First-principles data

According to TM, O5TaV (Pnma, #62) has a computed widest gap near the Fermi level of 2.325 eV and a computed gap between filled and empty levels of 2.325 eV.

At the GLLB-SC level, Sn3Si3N8 (Imm2) shows a hole mass (harmonic mean over directions) of 0.850 m_e.

At the vdW-DF-C09 level, a (101)-oriented surface of Ir2RuW3 (P4/mmm, #123) (5.4 Å thick layer) shows a density of states within about 0.2 eV of the Fermi level of 0.812 states/eV per atom.

At the HSE level, an Al-for-Ga substitution (Al_Ga) (next to 2 As and 2 P) in As3Ga3InP (Amm2, #38) (sublattice concentration 1/12) shows a computed widest gap near the Fermi level of 0.973 eV and a computed gap between filled and empty levels of 0.973 eV.

According to r2SCAN+D3(BJ), a sheet of VOCl (Pmmn) (1 layer) has a mean distance to the nearest neighbour of 2.099 Å, a height between the outermost atoms of 5.240 Å, a lattice constant a of 3.316 Å and a lattice constant b of 3.749 Å.

According to WC, TiMoAl2 (Imm2) has a density of states within about 0.2 eV of the Fermi level of 0.730 states/eV per atom and a mean Fermi velocity of 2.576 10⁵ m/s.

According to GGA-PBEsol, the (10-10) surface of Sc6RuP2 (P-62m) (18.5 Å film) has a computed band gap of 0.00 eV.

According to GGA-PBEsol, a (110)-oriented surface of Nb3Ta2Zr (P4/mmm, #123) (4.7 Å thick layer) has a work function of 4.42 eV.

According to HSE, a (010)-oriented surface of CoFePt2 (Cm, #8) (4.0 Å thick layer) (remark: doubtful) has a work function of 4.20 eV.

At the HSE level, a (100)-oriented surface of ordered Hf0.5Ti0.5S2 (P2_1, #4) (5.8 Å thick layer) shows a computed band gap of 0.72 eV.

At the r2SCAN+D4 level, InSb3Te6 (Pm, #6) (remark: doubtful: it includes the strain energy of another functional's geometry) shows an energy of mixing from In2Te3 and Sb2Te3 in the R-3m structure of -3.030 meV/atom.

At the r²SCAN level, a (11-20) thin film of AlBaHSn (slab thickness of about 11 Å, surface indexed in the ordered cell) shows an ionization energy of 3.91 eV.

According to r2SCAN+rVV10, GePdSe3 (C2/m, #12) has a lattice constant a of 14.75 Å, a lattice constant b of 3.635 Å and a lattice constant c of 9.471 Å.

At the GGA-PBEsol level, the (110) surface of Pt5Ni4 (I4/mmm) (17.0 Å film) shows a surface energy of 2.22 J/m².

According to GGA-PBEsol, Co2Rh3NiAl6 (Immm) has a mean distance from Co to its 8 nearest neighbours of 2.517 Å.

At the OFR2 level, a Sb-for-S substitution (Sb_S) (site 2 of 3) in MoS6Se2Ta3 (Imm2, #44) (sublattice concentration 1/12) shows a density of states within about 0.4 eV of the Fermi level of 0.548 states/eV per atom.

According to GGA-PBEsol, a Hf-for-Bi substitution (Hf_Bi) (6-fold site) in Bi3O6Sc (P2_1/c, #14) (sublattice concentration 1/12) has a net spin moment of the cell of 1 μB and a largest spin moment on one atom of 0.194 μB.

According to HSE, the (110) surface of LaYAl2 (P4/mmm) (10.3 Å film) has a computed band gap of 0.00 eV.

At the r2SCAN+rVV10 level, a Pb-for-Y substitution (Pb_Y) in CSScY (R3m, #160) (sublattice concentration 1/13) shows a computed gap between filled and empty levels of 0.000 eV.

According to GGA-PBEsol, a neutral O interstitial defect (O_i) in AuGa4La2Rh3 (P-4m2, #115) (30-atom cell, μ_i = μ_i(pure element)) has a formation energy of -2.84 eV.

According to HSEsol, NbMoPt14 (P4/mmm) has a density of states within about 0.4 eV of the Fermi level of 0.635 states/eV per atom.

According to r2SCAN+D3(BJ), Mo3Se6Te2W (Cm, #8) has a lattice constant a of 27.39 Å, a lattice constant b of 3.359 Å and a lattice constant c of 5.808 Å.

At the GGA-PBEsol level, Ga substituting for Ge in TiGeO4 (P21212) (1 in 8) shows a substitution energy of 1.35 eV.

At the GGA-PBEsol level, Te substituting for Cl in elpasolite Cs2NaLaCl6 (Fm-3m) (1 in 18) shows a net spin moment of the cell of 1 μB and a largest spin moment on one atom of 0.430 μB.

At the r²SCAN level, a neutral N vacancy (next to 4 Cr, 1 Ti and 1 Zr) in CrTiZrN3 (I4mm) (30-atom cell) (remark: doubtful) shows a mean outward shift of the defect site's first shell of neighbours of 0.028 Å and a largest shift of a host atom of 0.047 Å.

According to r2SCAN+SOC, In substituting for Sn in Cu2HgSnSe2Te2 (C2) (25% In) has a density of states within about 0.4 eV of the Fermi level of 0.289 states/eV per atom.

At the GGA-PBEsol level, a (010)-oriented surface of Cr2O3 (chromium sesquioxide) (Immm, #71) (5.8 Å thick layer) (remark: not the ground state) shows a largest spin moment on one atom of 2.885 μB.

According to DFT-LDA, Pb substituting for Ga in Ga2Al4AsSb5 (Pmm2) (1 in 8) (remark: doubtful: it includes the strain energy of another functional's geometry) has a substitution energy of 1.12 eV.

According to r²SCAN, CdMgSSe3Zn2 (Cm, #8) (remark: doubtful: it includes the strain energy of another functional's geometry) has an energy of mixing from MgCdZn2S4 and MgCdZn2Se4 in the R3m structure of -6.452 meV/atom.

According to PET-OMat-S (machine-learned potential), Ag4AlIn3Se8 (C2, #5) has a transverse speed of sound in a polycrystal of 1.655 km/s and an elastic Debye temperature of 182.5 K.

According to optB88-vdW, a neutral Zn-on-Hf antisite (Zn_Hf) in CuHf2Zn6 (P-3m1, #164) (27 atoms per supercell) has a density of states within about 0.4 eV of the Fermi level of 0.527 states/eV per atom.

According to PET-OMat-S+D3(BJ) (machine-learned potential), an Al-for-Ga substitution (Al_Ga) (next to 1 Ga and 3 S) in Ga3InSSe3 (R3m, #160) (sublattice concentration 1/12) has a substitution energy of -0.45 eV.